DFT results

A (1 0 0) slab of In2Ga3As2Sb3 in Imm2 (t_film = 8.6 Å) was studied in DFT-HSE06, where its calculated band gap equals 1.00 eV.

Within DFT-HSE06, MgB2S4 in I4/m is found to have a calculated band gap of 3.18 eV.

Within HISS, a (11-20) film of PbTe (about 11 Å thick, with Hg for the outermost Pb) is found to have a calculated band gap of 0.76 eV.

Within N12, a (100) film of RuAl8 (about 13 Å thick ({110} on the underlying cubic axes)) is found to have a calculated band gap of 0.00 eV.

Within AM05, a (0 1 0) slab of CrCo2 in Cmcm (t_film = 12.8 Å) is found to have a calculated band gap of 0.00 eV.

PbZnSe2 in P63mc was studied in DFT-HSE06, where its calculated band gap equals 1.25 eV.

Within HISS+SOC, a (11-20) slab of Pb2CdSTe2 in P-3m1 (t_film = 13.0 Å) (remark: doubtful: the cells may differ in a second way, such as a distortion that only some of them made, so their differences needn't come from the stated change) is found to have a calculated band gap of 1.41 eV.

The (100) surface of Cs2AuBr7 in I4/mmm (4.0 Å film) was studied in BLYP, where its calculated band gap equals 0.28 eV.